Crystal; Case; Method; Remark; Electrostatic potential step Δφ across the slab (vacuum above minus below) [mV]
a bilayer of SnSSe (Se-Sn-S from the bottom) on PtSe2 in AbC BaC stacking; sites lettered from the bottom, anions in capitals, strained to a common lattice; HSE06-D3(BJ) on r2SCAN+rVV10 geometries; not checked against measurements; -291.1